hydroxylated (101) face of α-cristobalite SiO2 with 4.9 OH nm⁻² present as single silanols, band of the C-C stretch of CH bonded to two C and Hf (the lower in wavenumber of 2 such; one mode per cell) at the reacting site after the step O-Hf(C5H5)(NMe2)2* → O-HfH(C5H5)(NMe2)* + MeN=CH2 (earlier: HfCp(NMe2)3 binds at O-H and loses NMe2 as HNMe2), 1.6 nm² per periodic cell; r2SCAN+rVV10 (remark: the product may have lower forms); avg. bond length (stretching bonds) 1.416 Å; k∥ (Cartesian, interatomic, along the bond) 29.0 eV/Å²